{"compound": "TbCu3S3", "space_group": "#148", "method": "DFT (r2SCAN)", "E_f [eV/atom]": -1.02}
{"compound": "Fe7Pt", "space_group": "Im-3m", "method": "DFT (r2SCAN)", "E_f [eV/atom]": -0.12}